Within r²SCAN, the (100) face of NbNi2Si2 [I4/mmm] (5.4 Å thick) is found to have a N(E) within ~0.2 eV of E_F of 0.695 states/eV per atom.
The (100) face of TiTaSb [I4/mmm] (8.0 Å thick) was studied in GGA-PBEsol, where its N(E) within ~0.2 eV of E_F equals 0.880 states/eV per atom.
Within r²SCAN, the (001) face of YNi4P2 [P4_2/mnm] (7.1 Å thick) is found to have a N(E) within ~0.2 eV of E_F of 0.895 states/eV per atom.
Within r²SCAN, the (010) face of Ti2CrCN2 [Immm] (8.3 Å thick) is found to have a N(E) within ~0.2 eV of E_F of 0.274 states/eV per atom, an electron spin polarization in an energy window around E_F of 17.57 % and a max. atomic spin moment m_s of 2.628 Bohr magnetons.
The (10-10) face of Sc3FeIn3Ge2 [P-62m] (6.1 Å thick) was studied in r2SCAN+SOC, where its N(E) within ~0.2 eV of E_F equals 0.342 states/eV per atom, its max. atomic spin moment m_s equals 2.395 Bohr magnetons and its largest orbital moment magnitude on any atom equals 0.054 Bohr magnetons.
The (10-11) surface of Ni4Zn [R-3m] (8.6 Å film) was studied in GGA-PBEsol, where its N(E) within ~0.2 eV of E_F equals 1.381 states/eV per atom, its electron spin polarization in an energy window around E_F equals -63.13 % and its max. atomic spin moment m_s equals 0.733 Bohr magnetons.
Hf2CoNi6 [C2/m] was studied in BLYP, where its N(E) within ~0.2 eV of E_F equals 1.000 states/eV per atom, its electron spin polarization in an energy window around E_F equals -13.80 % and its max. atomic spin moment m_s equals 0.372 Bohr magnetons.
The (11-20) surface of Nb3WC4 [R-3m] (4.7 Å film) was studied in r2SCAN+SOC, where its N(E) within ~0.2 eV of E_F equals 0.534 states/eV per atom.
Within HISS+SOC, MoIr [P4/mmm] is found to have a N(E) within ~0.2 eV of E_F of 0.354 states/eV per atom and an average v_F of 9.550 10⁵ m/s.
Within GGA-PBEsol, the (010) face of Y2PdCuAl4 [Amm2] (8.5 Å thick) is found to have a N(E) within ~0.2 eV of E_F of 0.583 states/eV per atom.
A (10-10) surface slab of Sr2RhGa6 (roughly 10 angstroms thick, using the ordered phase's crystallographic axes) was studied in EV93, where its N(E) within ~0.2 eV of E_F equals 0.467 states/eV per atom.
The (11-20) face of SnSi3CGe3 [R3m] (5.7 Å thick) was studied in LDA, where its N(E) within ~0.2 eV of E_F equals 0.467 states/eV per atom.
The (100) face of CoNi3Cu2 [Pmn2_1] (4.9 Å thick) was studied in GGA-PBEsol, where its N(E) within ~0.2 eV of E_F equals 1.411 states/eV per atom, its electron spin polarization in an energy window around E_F equals -73.12 % and its max. atomic spin moment m_s equals 1.958 Bohr magnetons.
The (10-10) surface of NbNi2Al [P63/mmc] (10.4 Å film) was studied in r²SCAN, where its N(E) within ~0.2 eV of E_F equals 0.846 states/eV per atom.
Within GGA-PBEsol, the (101) face of IrAuSn4 [P4/mmm] (7.5 Å thick) is found to have a N(E) within ~0.2 eV of E_F of 0.429 states/eV per atom.
Within HSE, the (10-10) face of CaCu2Si [R-3m] (7.1 Å thick) is found to have a N(E) within ~0.2 eV of E_F of 0.179 states/eV per atom.
Within HISS, the (100) surface of La4Cu2O [I4/mmm] (9.8 Å film) is found to have a N(E) within ~0.2 eV of E_F of 0.707 states/eV per atom.
A (001) film of NiSi (about 8 Å thick, with Co for the outermost Ni) was studied in GGA-PBEsol, where its N(E) within ~0.2 eV of E_F equals 0.437 states/eV per atom.
The (100) surface of Sr2CuFeO3S [P4/nmm] (3.8 Å film) was studied in HSE, where its N(E) within ~0.2 eV of E_F equals 0.173 states/eV per atom, its electron spin polarization in an energy window around E_F equals -97.40 % and its max. atomic spin moment m_s equals 3.856 Bohr magnetons.
Within r²SCAN, CuIn3 [P2_1/m] is found to have a N(E) within ~0.2 eV of E_F of 0.352 states/eV per atom.
Ba4Sr2Ca3 [C2/m] was studied in OFR2, where its N(E) within ~0.2 eV of E_F equals 1.598 states/eV per atom.
Within r²SCAN, the (100) face of SrRhGa3 [I4mm] (10.8 Å thick) is found to have a N(E) within ~0.2 eV of E_F of 0.499 states/eV per atom.
The (111) face of Cu2P [Fm-3m] (12.5 Å thick) was studied in r2SCAN+D3(BJ), where its N(E) within ~0.2 eV of E_F equals 0.424 states/eV per atom.
The (100) face of MgZr3 [Pmmn] (10.3 Å thick) was studied in r2SCAN+SOC, where its N(E) within ~0.2 eV of E_F equals 1.057 states/eV per atom.
The (11-20) face of BaCaNi4Ge2 [P-6m2] (6.1 Å thick) was studied in HSE (remark: doubtful), where its N(E) within ~0.2 eV of E_F equals 0.483 states/eV per atom.
The (10-11) surface of Au4InGa2 [R-3m] (7.3 Å film) was studied in HISS, where its N(E) within ~0.2 eV of E_F equals 0.323 states/eV per atom.
The (110) face of NiBiTe [Pmn2_1] (12.7 Å thick) was studied in HSE, where its N(E) within ~0.2 eV of E_F equals 0.459 states/eV per atom.
Within r2SCAN+SOC, the (110) surface of Ti3MoRu2 [P4/mmm] (8.7 Å film) is found to have a N(E) within ~0.2 eV of E_F of 0.858 states/eV per atom.
Within SCAN+rVV10, the (010) surface of Y2PdAuAl4 [Amm2] (6.5 Å film) is found to have a N(E) within ~0.2 eV of E_F of 0.655 states/eV per atom.
Within optB88-vdW, the (11-20) surface of LuCuSi [P63/mmc] (8.1 Å film) (remark: doubtful) is found to have a N(E) within ~0.2 eV of E_F of 0.337 states/eV per atom.
Within r²SCAN, Zr2TaRh [P4/mmm] is found to have a N(E) within ~0.2 eV of E_F of 0.783 states/eV per atom and an average v_F of 3.878 10⁵ m/s.
The (100) face of RuRh2Pt [I-4m2] (9.5 Å thick) was studied in r2SCAN+SOC (remark: doubtful), where its N(E) within ~0.2 eV of E_F equals 1.413 states/eV per atom.